{"compound": "CuCoMn4S8", "space_group": "F-43m", "method": "r2SCAN", "bulk modulus [GPa]": 80}
{"compound": "C14H21NO", "space_group": "P21", "method": "r2SCAN+rVV10", "bulk modulus [GPa]": 12}
{"compound": "Ta5Nb4Rh", "space_group": "P4/mmm", "method": "r2SCAN", "bulk modulus [GPa]": 201}
{"compound": "Ba3YFe2O9", "space_group": "P3m1", "method": "r2SCAN+U", "bulk modulus [GPa]": 119}
{"compound": "HfNbB2", "space_group": "Amm2", "method": "r2SCAN", "bulk modulus [GPa]": 233}
{"compound": "Ni3B", "space_group": "P21/m", "method": "r2SCAN", "bulk modulus [GPa]": 232}
{"compound": "C28H34CdN6O10", "space_group": "P-1", "method": "r2SCAN+rVV10", "bulk modulus [GPa]": 19}
{"compound": "Pd2Au3Bi2", "space_group": "P-1", "method": "r2SCAN", "bulk modulus [GPa]": 95}
{"compound": "Ti6Ga2Al", "space_group": "P-62m", "method": "r2SCAN", "bulk modulus [GPa]": 114}
{"compound": "C5H4LiNO3S", "space_group": "P-1", "method": "r2SCAN+rVV10", "bulk modulus [GPa]": 20}
{"compound": "K4PdP2S8", "space_group": "P-1", "method": "r2SCAN+rVV10", "bulk modulus [GPa]": 20}
{"compound": "La3ScSb2", "space_group": "Immm", "method": "r2SCAN+rVV10", "bulk modulus [GPa]": 55}
{"compound": "YScAsTe", "space_group": "R3m", "method": "r2SCAN+rVV10", "bulk modulus [GPa]": 78}
{"compound": "C8H14N2O9Sr", "space_group": "C2/c", "method": "r2SCAN+rVV10", "bulk modulus [GPa]": 28}
{"compound": "AgScTe2", "space_group": "R3m", "method": "r2SCAN+rVV10", "bulk modulus [GPa]": 54}
{"compound": "Rb6HgS4", "space_group": "P63mc", "method": "r2SCAN+rVV10", "bulk modulus [GPa]": 23}